First-principles data

According to r2SCAN meta-GGA, SrAl₂O₇B₂ (#11) has a magnetic moment per atom of 0.00 μB per atom.
At the r2SCAN, against HSE06's band edges level, a Hᵢ center in Al₂SrTe₄ (#97) shows a donor ionization energy of 0.83 eV, an acceptor level above the VBM of 1.37 eV, a distance of the deepest charge transition level from the closer band edge of 0.83 eV and an E_f(H_i⁺, EF = E_VBM) of 0.79 eV.